First-principles data

Crystal & Space group & Case & Method & Remark & Result \\
\hline
zinc-blende InP & F-43m & Si on P's site, charge 0, spin 1/2, about Cs symmetry, nucleus: Si with 4 In at 2.55 to 2.65 Å, part of the defect and with the most spin & DD-PBE0 on HSE06 geometries & sensitive to the k-mesh & net spin on the atom (in its Voronoi cell) 0.220 electrons \\
ordered Hf$_{0.5}$Zr$_{0.5}$O$_{2}$ & #7 & Si$_{\mathrm{Hf}}$-Si$_{\mathrm{Hf}}$ pair, polar orthorhombic phase, Hf and Zr in alternate (001) planes, charge -1, spin 1/2, about C1 symmetry, nucleus: Zr with 8 O at 2.15 to 2.62 Å, with the most spin & r2SCAN on HSE06 geometries & this charge is never the stable one & net spin on the atom (in its Voronoi cell) 0.570 electrons \\
rutile titanium dioxide & - & Ni$_{\mathrm{Ti}}$, charge -2, spin 1, about D2h symmetry, nucleus: Ti with 6 O at 1.87 to 2.01 Å, 2.9 Å from the atom with the most spin, mean of 2 alike & DD-PBE0 on HSE06 geometries & - & net spin on the atom (in its Voronoi cell) 0.001 electrons \\
AlN (aluminum nitride) & - & Mo$_{\mathrm{Al}}$, charge 0, spin 1/2, about Cs symmetry, nucleus: N with 3 Al at 1.87 to 1.89 Å and 1 Mo at 1.98 Å, 1.98 Å from the atom with the most spin, mean of 2 alike & r2SCAN on HSE06 geometries & the ground state is unsure & net spin on the atom (in its Voronoi cell) 0.063 electrons \\
cassiterite (tin dioxide) & - & In$_{\mathrm{Sn}}$-N$_{\mathrm{O}}$ pair, charge +3, spin 1/2, about C1 symmetry, nucleus: Sn with 6 O at 2.01 to 2.16 Å, 3.18 Å from the atom with the most spin & PBEsol on HSE06 geometries & - & net spin on the atom (in its Voronoi cell) 0.001 electrons \\
GaAs (gallium arsenide) & - & Fe$_{\mathrm{i}}$, charge +1, spin 3/2, about C3v symmetry, nucleus: Fe with 4 Ga at 2.56 to 2.62 Å and 6 As at 2.78 to 2.89 Å, part of the defect and with the most spin & HSE06 & - & net spin on the atom (in its Voronoi cell) 2.900 electrons; net s spin on the atom (in its PAW sphere) 0.017 electrons; net p spin on the atom (in its PAW sphere) 0.014 electrons; net d spin on the atom (in its PAW sphere) 2.796 electrons \\
4H-silicon carbide & - & F$_{\mathrm{C}}$-Ti$_{\mathrm{Si}}$ pair, 4H polytype, charge 0, spin 1/2, on the hexagonal site of Si and the quasi-cubic site of C, about Cs symmetry, nucleus: F with 1 Si at 1.62 Å and 1 Ti at 2.02 Å, part of the defect, 2.02 Å from the atom with the most spin & PBEsol on HSE06 geometries & - & net spin on the atom (in its Voronoi cell) 0.060 electrons \\
ZrSiO4 & I41/amd & F on O's site next to a vacancy of O, charge 0, spin 1/2, about Cs symmetry, nucleus: Si with 2 O at 1.68 Å, with the most spin & DD-PBE0 on HSE06 geometries & this charge is never the stable one & net spin on the atom (in its Voronoi cell) 0.350 electrons \\